{"compound": "Y3GaC", "space_group": "Imma, No. 74", "method": "r2SCAN", "bulk modulus [GPa]": 82}
{"compound": "MgCrO4 (magnesium chromate)", "space_group": "Cmcm, No. 63", "method": "r2SCAN", "bulk modulus [GPa]": 72}
{"compound": "Y3Pd2AgIn3", "space_group": "P-62m", "method": "r2SCAN", "bulk modulus [GPa]": 89}
{"compound": "MnIr3Al2", "space_group": "P-3m1", "method": "r2SCAN", "bulk modulus [GPa]": 241}